Computed values

## ordered Hf₀.₅Zr₀.₅Se₂ (I4̄m2), +3% strain along [001], no Poisson relaxation
DFT (PBEsol) results
energy relative to the unstrained cell: 2.591 meV/atom
uniaxial stress, positive in tension: 1.101 GPa